DFT results

With r²SCAN+SOC, we obtain for triclinic Mo4Ti3HfC8 [P-1, No. 2] a near-Fermi-level density of states (DOS, window half-width ≈ 0.4 eV) of 0.312 states/eV per atom.